{"formula": "TaNbSe", "sg": "No. 129", "case": "species: Cu", "xc": "r²SCAN+rVV10", "energy released on reaction with solid Cu [eV per Cu atom]": 0, "first-step copper uptake by weight of starting material [%]": 0.0}